DFT results

loss of one H atom from adsorbed CH3CH2CHC to the Ru(10-11) surface, leaving CH3CHCHC* and H* by RPBE//rev-vdW-DF2 (remark: not checked against measurements) -> reaction energy with each species adsorbed separately -0.32 eV